Computed values

| Crystal | Symmetry | System | Method | Remark | Result |
|---|---|---|---|---|---|
| the product complex of the gas-phase protolysis Rh(Me-amd)(CO)2 + HCOOH → Rh(HCOO)(CO)2 + HMe-amd | - | singlet; HMe-amd: N,N'-dimethylacetamidine, Me-amd: N,N'-dimethylacetamidinate | r²SCAN-D4//ωB97X-D3(BJ) | not checked against measurements | relative enthalpy at 298 K (vs. separated reactants) -99.6 kJ/mol |
| rutile (titania) | - | O vacancy, charge +2, atom: Ti with 5 O at 1.78 to 1.93 Å, 2.3 Å from the defect | r²SCAN ΔSCF | such values missed their lab check, which had only other elements | change in titanium 2p binding energy from its perfect-crystal value -0.30 eV; initial-state term of ΔE$_B$(Ti 2p) (defective minus perfect crystal) -0.43 eV; ΔE$_B$(Ti 2p) due to final-state effects (vs. the pristine host) 0.13 eV |
| otherwise clean Si(001)-2×1, with one C atom in the nearest like top site that isn't bonded to the site | - | reaction SiH2Cl* → SiH2* + Cl* (decomposition of an adsorbed fragment; the group's Cl moves to a surface Si atom that is three or more bonds from its site, and its Si atom bonds to a surface Si atom that is two bonds from its site) at the two atoms of one dimer (Si-SiH2Cl and Si-Cl), 2.36 nm² cell | r²SCAN+rVV10 | - | zero-point correction to the activation barrier -0.02 eV |
| H-containing amorphous SiBCN (8 at.% H, simulated as Si$_{28}$B$_{24}$N$_{54}$C$_8$H$_{10}$) | - | reaction B-C + H2 → B-H + H-C of one molecule with one B-C bond, cleavage of one 1.64 Å bond selected for a low-lying TS, attacked B coordinated to 1 N and 2 C, departing C to 2 B and 2 Si at 91°, 117° and 121° relative to the cleaved bond | PBE0-D3(BJ) on r²SCAN+rVV10 geometries | barely checked against measurements; the glass is a bond-switching model; other bonds change too; this glass's gap and easiest reactions may be those of defects; probably about 0.2 eV too low, to judge by coupled cluster on molecules | energy of the transition state with respect to the separated reactants (free molecule and glass) 0.47 eV; activation barrier ΔE‡ referenced to the molecule's most stable precursor state at the bond 0.65 eV |
| amorphous phase of In-Ga-Zn-O with 1:3:6 cation stoichiometry | - | O atom (bonded to 1 Ga and 3 Zn; 3.10 Å from the defect) at an O vacancy holding two H (charge 0; as two H on metals; the missing O was bonded to 1 Ga and 3 Zn; nearest metals Zn at 2.0 Å, Zn at 2.1 Å, Ga at 2.6 Å, Zn at 2.8 Å and Zn at 3.3 Å) | LAK on r²SCAN geometries | such values missed their lab check; a learned potential made the glass | ¹⁷O C_Q 3.27 MHz |
| IGZO (InGaZnO$_4$) | P2/m, monoclinic | Tc replacing Ga, ordered Ga/Zn rows, net charge +2, S = 1 spin state, roughly Cs-symmetric | hybrid DFT (HSE06) | - | total gallium spin population 0.01 electrons; total indium spin population 0.01 electrons; total oxygen spin population 0.49 electrons; total technetium spin population 1.49 electrons; total zinc spin population 0.01 electrons |
| Sr-doped polar orthorhombic HfO$_2$ (Pca2₁) with Sr on 3.12% of cation sites and charge-compensating vacancies on 1.56% of O sites | - | ε = +1% (biaxial), (001) film, Hf$_{31}$SrO$_{63}$ SQS supercell, uniform P reversal, oxygen moving across the cation planes via a Pbcm structure | DFT-LDA | the same calculation in r2SCAN+rVV10 missed its lab check; real films switch at far lower fields | forward intrinsic coercive field (maximum-slope estimate from the switching path) 18.3 MV/cm; theoretical intrinsic coercivity from the steepest slope of the polarization-reversal path, backward 18.2 MV/cm |
| bare Ru(0001) | - | reaction [C3H8N]* + HfCp(NMe2)3 → NMe2* + [C3H8N]Hf(C5H5)(NMe2)2* (HfCp(NMe2)3 = (cyclopentadienyl)tris(dimethylamido)hafnium) at a full inhibitor layer of trimethylamine (bound by NMe3 → C3H8N* + ½ H2; 3.2 per nm²), less one molecule per cell,, 1.57 nm² cell, gas at 10 Pa | transition-state theory on r²SCAN+rVV10 | not checked against measurements; an unconfirmed saddle; with estimated vibrations | log10 of the attempt frequency for reaction from the adsorbed state in s⁻¹ at 250 °C 8.4; log10 of the forward rate constant from the adsorbed state (s⁻¹) at 250 °C -8.3 |
| silicon (Si) | - | Pt interstitial migration, path: the lowest for long-range travel, charge 0 | DFT (PBEsol) | an unconfirmed saddle | migration barrier E$_m$ 0.15 eV |
| gas-phase dissociative ionization e⁻ + V(NMe2) → V + NMe2⁺ + 2 e⁻ | - | - | CCSD(T)//ωB97X-D3(BJ) | not checked against measurements; a ground state's spin is unsure; the ion is taken intact, though it has a lower isomer | thermochemical onset at 0 K 11.93 eV |
| gaseous 1-isopropylcyclopentadiene (iPrCpH) | - | C atom (bonded to H and 3 C), isolated molecule | PBEsol ΔSCF on r²SCAN+rVV10 geometries | - | vacuum-referenced C 1s core-level binding energy calibrated against one experimental peak 290.77 eV; C 1s binding energy shift relative to C bonded to 4 H in gas-phase CH$_4$ -0.07 eV |
| Ta at the Σ5 [001] symmetric tilt grain boundary with (210) boundary plane in fcc Cu | - | substitutional at Cu site, 7.0 solute atoms/nm² | PBEsol + Landauer transport | the same calculation in r2SCAN missed its lab check on pure metals' clean boundaries; may not be converged | added area-specific resistance vs. the undoped boundary 0.805 fΩ m²; resistance-area product 0.944 fΩ m²; average probability of electron reflection 52.2 %; G/A (Landauer) 0.5537 ×10¹⁵ S/m² |
| H$_3$PO$_4$ attack on a Si(OSiH$_3$)$_3$-OSiH$_3$ cluster representing SiO$_2$ with Si–O bond rupture in aqueous medium | - | associative pathway, 3 additional explicit waters, etchant concentration 1 mol/L | ωB97M-V/SMD//B3LYP-D4 | this method missed its lab check | ΔE$_{el}$(separated reactants → product complex) -36.3 kJ/mol |
| gallium zinc oxide (amorphous, 1 Ga per 5 Zn) | - | O atom (bonded to 1 Ga and 3 Zn; 3.94 Å from the defect) at interstitial H (charge +1; as a hydroxyl; nearest metals Zn at 2.3 Å, Zn at 2.4 Å, Zn at 2.5 Å, Zn at 2.7 Å and Zn at 2.7 Å) | DFT (r2SCAN) | such values missed their lab check; a learned potential made the glass; includes a lasting rearrangement of the glass | ¹⁷O C_Q -2.79 MHz; quadrupolar asymmetry 0.55 |
| reaction Al(CH3CH(CH2)CH3)(Me-amd)* → Al(CH3CH(CH2)CH3)* + Me-amd* on Al-terminated RuAl(100) | - | Me-amd: N,N'-dimethylacetamidinate | harmonic transition-state theory on optB88-vdW//rev-vdW-DF2 | the same calculation in rev-vdW-DF2 missed its lab check on barriers; a lower minimum than the products' lies just after the saddle | log10 of the reverse reaction rate per site in s⁻¹ at unit coverages and 300 °C 11.1 |
| Y-doped polar orthorhombic Hf$_{0.5}$Zr$_{0.5}$O$_2$ (Pca2₁) with Y on 6.25% of cation sites and charge-compensating vacancies on 1.56% of O sites | - | ε = +2% (biaxial), (111) film, Hf$_{15}$Zr$_{15}$Y$_2$O$_{63}$ SQS supercell, uniform P reversal, oxygen moving across the cation planes via a Pbcm structure | DFT (PBEsol) | the same calculation in r2SCAN+rVV10 missed its lab check; real films switch at far lower fields | forward intrinsic coercive field (maximum-slope estimate from the switching path) 18.9 MV/cm; theoretical intrinsic coercivity from the steepest slope of the polarization-reversal path, backward 17.4 MV/cm |
| P21/c HfO$_2$ | - | -3% biaxial strain relative to the polar phase's (001) plane, lowest-energy orientation for this phase | r²SCAN+rVV10 | - | ECN of Hf 6.6; average bond length of Hf 2.099 Å; ECN of O 3.4; average bond length of O 2.098 Å |
| cubic yttria | - | O vacancy, total spin moment of 0 μB in the +2 charge state and 1 μB in the +1 charge state | DFT (r2SCAN) | the host also self-traps holes; such energies were too low in their lab check | vertical emission energy for radiative capture of a hole by the defect in charge state +1 1.30 eV; vertical absorption energy for exciting a valence band electron to the defect at charge +2 3.24 eV |
| the intermediate in the aqueous cleavage of the Ge-Si bond of Ge(GeH3)2(OH)-SiH3 (a cluster model of SiGe) by HF2⁻ | - | 3 further explicit waters, etchant at 1 mol/L, direct path with no adduct; at this point: with the bond broken and a new group on the center | ωB97M-V/SMD//B3LYP-D4 | - | intrinsic atomic orbital partial charge on the central germanium atom 0.95 e; net atomic charge of the leaving Si from IAO population analysis -0.29 e; Wiberg bond order (WBO) of the new germanium–fluorine bond 0.56 |
| TiO$_2$ (anatase, 8 f.u.) with Sc on 1 of the Ti sites and 1 Li in interstitial positions | - | stress-free P1 structure, lowest-energy arrangement identified, parent anatase axes, a ≤ b | DFT (PBEsol) | not checked against measurements; functionals give different space groups; includes local shifts around the defects | mean polar off-centring of titanium along the a axis 0.014 Å; mean Ti polar displacement ⟨u$_b$⟩ 0.010 Å; average c-axis polar displacement of titanium atoms 0.002 Å |
| the reaction Mo(N(CH3)2)4* → Mo(N(CH3)2)3* + N(CH3)2* on Si-terminated tetragonal MoSi2(112) | - | - | r²SCAN+rVV10//rev-vdW-DF2 | this method puts whole depositions too far uphill | reaction energy E$_{rxn}$, non-interacting separate adsorbates -4.15 eV |
| gaseous SeS | - | name: selenium monosulfide | CCSD(T)//ωB97X-D3(BJ) | - | AEA 1.82 eV |
| substitutional P on the Se site in freestanding 1T-HfSe$_2$ monolayer | - | - | rev-vdW-DF2 | depends on the cell's size; not checked against measurements | formation energy when neutral (from black P and solid Se) 1.76 eV |
| gas-phase dissociative electron attachment e⁻ + Sn(OMe)2 → Sn(OMe)⁻ + OCH3 | - | - | B2GP-PLYP-D3(BJ)//ωB97X-D3(BJ) | not checked against measurements | thermochemical onset at 0 K 2.70 eV |